crystal	space group	case	functional	remark	result
(01-12)-oriented S₂Sc₃ surface	R-3m, no. 166	outermost layer Sc, subsurface S, Sc and S	r2SCAN meta-GGA	-	isotropic part of the surface stress tensor (positive for tension) 0.8 N/m
K3BAs2	C2/c	O on As's site, in the growth that favours it most	r2SCAN+rVV10 with HSE06 band edges	-	formation energy (E_F = E_g/2) 0.80 eV
La2TiO5	Pnma	Mn on Ti's site	HSE06 hybrid DFT	further charges may be stable	charge-state transition level (−1/−2) referenced to the VBM 2.93 eV; charge-state transition level (−1/−2) under the CBM 2.20 eV
CaCu5-type LaNi5	P6/mmm	neutral Ni vacancy, site 2c at 1/3 2/3 0, Ni-rich	r2SCAN meta-GGA	-	formation energy E_f 0.8 eV
(010)-oriented BaNb₂O₆ surface	Pmma, no. 51	outermost layer half a layer of BaO₂, subsurface Nb₂O₄	r2SCAN meta-GGA	-	theoretical E_gap at the surface 2.34 eV
ClGaTe	Pnnm, no. 58	gallium vacancy (V_Ga)	r2SCAN+rVV10 with HSE06 band edges	further charges may be stable	emission FWHM at 300 K for electron capture in charge state 0 0.30 eV
(110)-oriented delta-Al₃FeSi₂ surface	Pbcn, no. 60	outermost layer Al, subsurface Si	r2SCAN meta-GGA	-	work function 4.4 eV
MgS₄Zn₃	I-42m, no. 121	substitutional aluminum impurity at the zinc site (Al_Zn), site 2b at 0 0 0.5	HSE06 hybrid DFT	-	charge-state transition level (+1/0) referenced to the VBM 3.57 eV; donor ionization energy (+1/0) 0.05 eV